| crystal | symmetry | system | functional | d_min(Ge–Te), q = -1 [Å] | off-center displacement of Ge (charge state -1) [Å] |
|---|---|---|---|---|---|
| BiSbTe3 | #10 | substitutional Ge impurity at the Sb site, chemically ordered alloy | DD-RSH-CAM | 2.88 | 0.03 |